Calculated properties

r2SCAN gives a freestanding [110]-oriented nanowire, 1.28 nm in diameter, of Al3Hf (I4/mmm, #139) (tI8 D0₂₂ lattice, 42 atoms per period along the axis, as Al31Hf11) (remark: this method missed its lab check on elements' work functions) a Φ of 3.99 eV.